Simulation summary

Compound; Symmetry; Case; Method; Remark; Result
Heusler LiAg2In; Fm-3m; -; HISS; -; "D(E) averaged from about 0.2 eV below to about 0.2 eV above EF 0.239 states/eV per atom; average electron speed at the Fermi level 14.62 10⁵ m/s"
B2 IrAl; -; uniaxially strained by -0.75% along [001]; HSE06 hybrid DFT; -; "D(E) averaged from about 0.2 eV below to about 0.2 eV above EF 0.142 states/eV per atom; strain energy per atom 0.884 meV/atom; uniaxial stress σ (positive in tension) -2.802 GPa"
Ti2ZnN MAX phase; -; uniaxially strained by -2.4% along [1-100]; DFT-LDA; -; D(E) averaged from about 0.2 eV below to about 0.2 eV above EF 0.610 states/eV per atom
SrAu2AgZn2; #164; -; rSCAN; -; D(E) averaged from about 0.2 eV below to about 0.2 eV above EF 0.347 states/eV per atom
Zr3RhAl3Sn2; #189; -; DFT (PBEsol); -; D(E) averaged from about 0.2 eV below to about 0.2 eV above EF 0.858 states/eV per atom
La2PdCuZn4; #38; -; optB86b-vdW; -; D(E) averaged from about 0.2 eV below to about 0.2 eV above EF 0.464 states/eV per atom
Au3GaBi2; #139; lattice parameters set to Au3SnBi2 values; HSE06 hybrid DFT; doubtful; D(E) averaged from about 0.2 eV below to about 0.2 eV above EF 0.415 states/eV per atom
TaNbCrRu; #99; -; AM05+SOC; -; D(E) averaged from about 0.2 eV below to about 0.2 eV above EF 0.445 states/eV per atom
Lu2PtAl3; #166; lattice parameters set to La2PtAl3 values; HSEsol; -; D(E) averaged from about 0.2 eV below to about 0.2 eV above EF 0.519 states/eV per atom
HfMoS3Te; P3m1; at 0.5 GPa; MS-PBEl; -; D(E) averaged from about 0.2 eV below to about 0.2 eV above EF 0.592 states/eV per atom
ZrPtIn; #216; -; HSE06 hybrid DFT; -; D(E) averaged from about 0.2 eV below to about 0.2 eV above EF 1.583 states/eV per atom
LiBa2RuO6; #225; -; r2SCAN+rVV10; -; D(E) averaged from about 0.2 eV below to about 0.2 eV above EF 0.570 states/eV per atom
HfTaTi2N4; #65; -; HSE06 hybrid DFT; doubtful: the k-mesh, or the interpolation on it, may be too coarse; D(E) averaged from about 0.2 eV below to about 0.2 eV above EF 0.378 states/eV per atom
Co2WSi6; #21; -; TPSS; -; D(E) averaged from about 0.2 eV below to about 0.2 eV above EF 0.736 states/eV per atom
HfTaNbC2; #44; biaxial ε∥ = -1%, (001) plane; DFT (PBEsol); -; "D(E) averaged from about 0.2 eV below to about 0.2 eV above EF 0.288 states/eV per atom; strain energy per atom 4.628 meV/atom; average of the two in-plane principal stresses (tension taken as positive) -5.649 GPa"
Ba2MnZn2As2O2; #139; -; HSE06 hybrid DFT; -; "D(E) averaged from about 0.2 eV below to about 0.2 eV above EF 0.032 states/eV per atom; spin polarization around the Fermi energy 53.11 %; largest atomic spin magnetic moment 4.309 μB"
Sc2NbZn; #123; -; BLYP; -; "D(E) averaged from about 0.2 eV below to about 0.2 eV above EF 0.966 states/eV per atom; average electron speed at the Fermi level 2.865 10⁵ m/s"
MgScHf; #129; -; HSE06 hybrid DFT; -; D(E) averaged from about 0.2 eV below to about 0.2 eV above EF 0.598 states/eV per atom
CaLu2SbN; #123; lattice parameters set to CaLa2SbN values; HSE06 hybrid DFT; -; D(E) averaged from about 0.2 eV below to about 0.2 eV above EF 0.773 states/eV per atom
CaYAg2Ga4; #38; -; r2SCAN meta-GGA; -; D(E) averaged from about 0.2 eV below to about 0.2 eV above EF 0.290 states/eV per atom
Pt3TeS2Se3; #8; -; vdW-DF-cx; -; D(E) averaged from about 0.2 eV below to about 0.2 eV above EF 0.165 states/eV per atom
anti-CdI2-type Ta2C; -; biaxial ε∥ = +1.6%, (11-20) plane; r2SCAN meta-GGA; -; "D(E) averaged from about 0.2 eV below to about 0.2 eV above EF 0.232 states/eV per atom; strain energy per atom 11.91 meV/atom; average of the two in-plane principal stresses (tension taken as positive) 8.367 GPa"
V6WSn; #200; -; r2SCAN+SOC; -; D(E) averaged from about 0.2 eV below to about 0.2 eV above EF 0.828 states/eV per atom
CoGa2; #123; biaxial ε∥ = -1%, (110) plane; DFT (PBEsol); -; "D(E) averaged from about 0.2 eV below to about 0.2 eV above EF 0.534 states/eV per atom; average electron speed at the Fermi level 5.393 10⁵ m/s; free-carrier plasma energy averaged over all directions 5.902 eV; orientationally averaged ρλ figure of merit 9.077 10⁻¹⁶ Ω m²; strain energy per atom 2.148 meV/atom; average of the two in-plane principal stresses (tension taken as positive) -2.438 GPa"